Formula, Symmetry, System, Functional, Result
CuGeF6, P-1, -, HISS, calculated bandgap energy 5.9 eV
AuCd5, P-62m, on the lattice of AuAg5, WC, D(E) averaged from about 0.2 eV below to about 0.2 eV above EF 0.251 states/eV per atom